First-principles data

Task: estimate the r2SCAN meta-GGA result for HfNF (space group R-3m) (partner: Cu(001)).
Answer: r2SCAN work of adhesion to Cu(001) 0.17 J/m2

Q: What does r2SCAN meta-GGA give for Be1 Co2 Si1 (space group Fm3̄m) (partner: Cu(001))?
A: The r2SCAN work of adhesion to Cu(001) is 3.10 J/m2, the r2SCAN wetting ratio with Cu(001) is 0.89 and the r²SCAN-calculated excess energy per unit area of the interface with Cu(001) is 1.11 J/m2.

Task: estimate the r2SCAN meta-GGA result for B3 V1 W4 (space group P4/mbm).
Answer: r2SCAN work of adhesion to Cu(001) 4.14 J/m2 and r2SCAN wetting ratio with Cu(001) 1.18

Task: estimate the r2SCAN meta-GGA result for RuB (space group P-6m2) (partner: Cu(001)).
Answer: r2SCAN work of adhesion to Cu(001) 3.19 J/m2 and r2SCAN wetting ratio with Cu(001) 0.91